hydrogen-free a-SiOC containing 9 at.% carbon (Si42C10O64 cell), reaction Si-O + NH3 → Si-NH2 + H-O of one molecule with one Si-O bond, at one 1.68 Å bond picked for a low transition state and for a low product, with the attacked Si bonded to 3 O and 1 C, and the leaving O to 2 Si at an angle of 125° to the bond, at the transition state by r²SCAN+rVV10 (remark: the glass is a bond-switching model) => Bader charge on the attacked Si atom 3.05 e, leaving O Bader charge -1.54 e, partial charge (Bader) on the molecule's N -1.49 e, Bader charge on the transferred H atom 0.57 e
amorphous-phase Si4O5N2, reaction Si-O + NH3 → Si-NH2 + H-O of one molecule with one Si-O bond, at one 1.67 Å bond picked for a low transition state and for a low product, with the attacked Si bonded to 3 O and 1 N, and the leaving O to 2 Si at an angle of 91° to the bond, with the molecule beside it, before it reacts by r²SCAN+rVV10 (remark: a learned potential made the glass; other bonds change too; the molecule is no longer intact at the start) => Bader charge on the attacked Si atom 3.19 e, leaving O Bader charge -1.63 e, partial charge (Bader) on the molecule's N -1.48 e, Bader charge on the transferred H atom 0.52 e
amorphous-phase Al2SiO5, reaction Si-O + NH3 → Si-NH2 + H-O of one molecule with one Si-O bond, at one 1.6 Å bond picked for a low product, with the attacked Si bonded to 4 O, and the leaving O to 1 Si and 1 Al at an angle of 156° to the bond, in the product by r²SCAN+rVV10 (remark: a learned potential made the glass; other bonds change too) => Bader charge on the attacked Si atom 3.20 e, leaving O Bader charge -1.51 e, partial charge (Bader) on the molecule's N -1.71 e, Bader charge on the transferred H atom 0.65 e
amorphous SiOCN (hydrogen content 11 at.%, cell composition Si40O40N18C10H14), reaction Si-C + NH3 → Si-NH2 + H-C of one molecule with one Si-C bond, at one 1.88 Å bond picked as typical, with the attacked Si bonded to 2 O, 1 N and 1 C, and the leaving C to 2 H and 2 Si at angles of 106°, 106° and 129° to the bond, in the product by r²SCAN+rVV10 (remark: the glass is a bond-switching model) => Bader charge on the attacked Si atom 3.18 e, leaving C Bader charge -0.78 e, partial charge (Bader) on the molecule's N -1.67 e, Bader charge on the transferred H atom 0.04 e